MgZn2P2 in No. 164 / LAK / hole conductivity effective mass (directional harmonic mean) 0.355 m₀
InAlBP3 in No. 156 / DFT (r2SCAN) / hole conductivity effective mass (directional harmonic mean) 0.274 m₀
B4As3P in No. 186 / DFT (r2SCAN) / hole conductivity effective mass (directional harmonic mean) 0.297 m₀ / E_mix (ref. BP and BAs, both P63mc) 5.860 meV atom⁻¹
Fr2Se3 in Cmc21 / DFT-PBEsol / hole conductivity effective mass (directional harmonic mean) 1.811 m₀ / GH 6.34 GPa / VRH Young's modulus 16.04 GPa / νH 0.265 / polycrystalline longitudinal elastic wave velocity vl 1.812 km s⁻¹
LiMgCl2Br in No. 11 / DFT (r2SCAN) (remark: doubtful) / hole conductivity effective mass (directional harmonic mean) 1.478 m₀
ordered Mg0.25Cd0.625Hg0.125S in No. 42 / DFT (r2SCAN) / hole conductivity effective mass (directional harmonic mean) 0.440 m₀ / E_mix (ref. MgCd3S4 and MgHg3S4, both P-4m2) 0.651 meV atom⁻¹
CaZnSiGeN4 in No. 82 / DFT-PBEsol (remark: doubtful) / hole conductivity effective mass (directional harmonic mean) 1.781 m₀
NaMg2AlS4 in No. 121 / vdW-DF2 (remark: doubtful) / hole conductivity effective mass (directional harmonic mean) 2.190 m₀